Au6Ag5Sn [C2/m, No. 12], (010)-oriented surface, thickness t = 8.7 Å | DFT (r2SCAN) | work function: 4.40 eV
RhCu5, (010) thin film, approximately 7 Å thick, with Ag on the outermost Cu sites | DFT (PBEsol) | mean distance to the nearest neighbour: 2.512 Å | height between the outermost atoms: 6.811 Å | distance from a replaced site to the nearest atom of the rest of the film: 2.554 Å
Sc2IrAl [P4/mmm, No. 123] | PET-OMat-S (machine-learned potential) | formation energy: -0.75 eV per atom
Bi2S2Se [R-3m], sheet, 1 layer | N12-SX | theoretical band gap: 1.84 eV
Ba5Ga2Sb [Fmmm, No. 69], K-on-Ba substitution (K_Ba) (4-fold site), 1 out of 20 | hybrid DFT (HSE06) | density of states within about 0.4 eV of the Fermi level: 0.765 states/eV per atom
MoRu4Co3 [Cmm2] | DFT (PBEsol) | density of states within about 0.4 eV of the Fermi level: 1.140 states/eV per atom | spin polarisation near the Fermi level: 0.37 % | largest spin moment on one atom: 0.622 μB
A15 V3Pd [Pm-3n] | hybrid DFT (HSE06) | density of states within about 0.4 eV of the Fermi level: 0.903 states/eV per atom | shear modulus (Hill average): 96.24 GPa | Young's modulus (Hill average): 252.5 GPa | elastic constant C11: 395.9 GPa | elastic constant C12: 137.3 GPa | elastic constant C44: 78.88 GPa
FePt3Ga [C2/c, No. 15], (001)-oriented surface, thickness t = 8.7 Å | PBEsol+DMFT | largest lasting moment of a d shell in the paramagnet: 2.933 μB | largest instantaneous moment of a d shell: 3.054 μB